crystal  symmetry  case  theory  remark  substitutional energy [eV]
Ti₆Ru₅Ir  Immm  Sc(Ti) (next to 2 Ir and 6 Ru), substitution level 1/12  DFT-PBEsol  doubtful: it relaxed to a cell whose proportions differ from the given one's by over 8%  0.05